formula & case & method & remark & quadrupole coupling C_Q of ¹⁷O [MHz] & field-gradient asymmetry η \\
\hline
amorphous InGaZnO4 of low density (4.75 g/cm³) & O atom (of a hydroxyl; neighbours Zn at 1.91 Å (which has 3 O), Ga at 1.95 Å (4 O); H at 0.972 Å; 0.97 Å from the defect) at interstitial H (charge +1; as a hydroxyl; nearest metals Zn at 2.4 Å, Ga at 2.5 Å, Zn at 2.7 Å, Zn at 3.3 Å and Zn at 3.3 Å) & HSE06 on r2SCAN geometries & such values missed their lab check; a learned potential made the glass; includes a lasting rearrangement of the glass & 7.02 & 0.76 \\